{"compound": "Ga4Se3", "space_group": "Pnnm", "method": "r²SCAN+rVV10", "magnetization M [μ_B/atom]": 0.0}
{"compound": "strontium orthogermanate (Sr2GeO4)", "space_group": "P2_1/c", "method": "HSE", "atomic volume [Å³/atom]": 15}
{"compound": "SrCrReO6", "space_group": "P312", "method": "Boltzmann equation in r²SCAN", "remark": "without scattering by spins", "lattice thermal conductivity anisotropy κ_max/κ_min at room temperature (r2SCAN)": 1.59, "lattice thermal conductivity along the least conductive direction at room temperature (r2SCAN) [W/(m·K)]": 3.17, "directionally averaged lattice thermal conductivity κ_L at room temperature from the r2SCAN phonon BTE [W/(m·K)]": 4.41}
{"compound": "MnRhAs", "space_group": "P-62m", "method": "r²SCAN", "ΔH_f [eV per atom]": -0.5}
{"compound": "CuCd2InS4", "space_group": "I-42m", "method": "r²SCAN", "theoretical density [g cm⁻³]": 4.75, "E_hull (compound itself excluded from the hull) [meV atom⁻¹]": 11, "cohesive energy E_c [eV per atom]": 3.25}
{"compound": "PbLa2Se4", "space_group": "I-42d", "system": "(211) surface", "method": "r²SCAN+rVV10", "surface energy [J/m²]": 0.7}
{"compound": "ordered Mg0.75Cd0.25Se", "space_group": "P-43m", "system": "gap: HSE06, wavelength: 589, thickness: 500", "method": "r²SCAN+rVV10 with independent particles and HSE06's gap", "polarization anisotropy of the absorption onset [eV]": 0.00, "absorption coefficient at 589 nm [per μm]": 0.00, "theoretical maximum solar cell efficiency for a film 500 nm thick [%]": 3.9, "independent-particle electronic dielectric constant": 4.73, "ν_d": 13.8}
{"compound": "Sc3NCl3", "space_group": "R-3", "method": "r²SCAN+rVV10", "ρλ product [10⁻¹⁶ Ω m²]": 39.5, "ρλ figure of merit along the optimum axis [10⁻¹⁶ Ω m²]": 26.5, "majority-minus-minority spin polarisation of the current [%]": 0.00}
{"compound": "Cd2MnSnO6", "space_group": "R3", "method": "r²SCAN", "largest site-resolved magnetic moment [Bohr magnetons]": 2.54, "saturation magnetization [T]": 0.00, "energy of the lowest non-ferromagnetic order relative to the ferromagnetic state [meV per magnetic atom]": -1}
{"compound": "AuSb (10-11) surface", "space_group": "P6_3/mmc", "method": "r²SCAN+rVV10", "surface energy [J/m²]": 0.6}
{"compound": "HgIn4P4S", "space_group": "R3m", "system": "temperature: 300, mass of: Hg, mass: 114.8", "method": "Boltzmann equation in r²SCAN, with Hg's mass set to 114.8", "relative coherence contribution to the lattice thermal conductivity at room temperature (BTE, r2SCAN, one element's mass changed) [%]": 1.62, "Γ_4ph/Γ_total of heat-carrying phonons at room temperature (r2SCAN, BTE, mass of one element changed) [%]": 26.9, "mean free path above which phonons carry half of the heat at room temperature (Boltzmann transport equation, r²SCAN, altered mass for one element) [nm]": 32.1, "BTE-calculated LTC along the a axis at room temperature using r2SCAN with one element assigned a different mass [W/(m·K)]": 6.30, "κ_l,b (300 K, BTE, r2SCAN, mass substitution on one element) [W/(m·K)]": 6.30, "κ_ph ∥ c (300 K, phonon BTE, DFT-r2SCAN, modified mass for one element) [W/(m·K)]": 2.16}
{"compound": "cubic caesium silver antimony bromide", "method": "r²SCAN+rVV10", "magnetization M [μ_B/atom]": 0.0}